DFT results

BaGe2P2 (P42mc) by DFT-r2SCAN => E_form -0.63 eV atom⁻¹
Rb2GeI2Cl4 (I4/mmm) by r2SCAN+rVV10 => E_form -1.40 eV atom⁻¹
SrIr2P2 (P3121) by DFT-r2SCAN => E_form -1.04 eV atom⁻¹
CsHgSbTe3 (P21/m) by r2SCAN+rVV10 => E_form -0.50 eV atom⁻¹
Cs2LiLuF6 (Fm-3m) by r2SCAN+rVV10 => E_form -3.63 eV atom⁻¹
orthorhombic BiSbSe3 (Pnma) by r2SCAN+rVV10 => E_form -0.36 eV atom⁻¹
Sc6BeP (P21/m) by DFT-r2SCAN => E_form -0.42 eV atom⁻¹
barium thiosilicate (P21/m) by r2SCANh => E_form -1.93 eV atom⁻¹
KZr2As2 (I4/mmm) by DFT-r2SCAN => E_form -0.85 eV atom⁻¹
BaSrPdH6 (Aea2) by DFT-r2SCAN => E_form -0.57 eV atom⁻¹
Cs2RbMnF6 (P4/mnc) by DFT-PBE => E_form -2.70 eV atom⁻¹
CsNaCd2Te3 (P2221) by r2SCAN+rVV10 => E_form -0.81 eV atom⁻¹
Ba3CrO5 (I4/mcm) by DFT-r2SCAN => E_form -2.79 eV atom⁻¹
UOsB4 (Cmmm) by DFT-r2SCAN => E_form -0.53 eV atom⁻¹
AgZn2InTe4 (I-42m) by r2SCAN+rVV10 => E_form -0.42 eV atom⁻¹
Fe3Pd (P63/mmc) by DFT-r2SCAN => E_form 0.06 eV atom⁻¹
Cr3V2O8 (P1) by DFT-r2SCAN => E_form -2.49 eV atom⁻¹
Ti2CuBe3 (R-3m) by DFT (LDA) => E_form -0.16 eV atom⁻¹
Be2PN3 (Imm2) by DFT-r2SCAN => E_form -1.15 eV atom⁻¹
Ba2SnBr6 (Pnma) by HSEsol => E_form -1.89 eV atom⁻¹
TlPtO3 (Fd-3m) by DFT-r2SCAN => E_form -0.68 eV atom⁻¹
AgCo2F6 (P1) by r2SCAN+U => E_form -2.00 eV atom⁻¹
KMo4O3N3 (P-4m2) by DFT-PBE => E_form -1.04 eV atom⁻¹
BaZnAs (Immm) by DFT-r2SCAN => E_form -0.91 eV atom⁻¹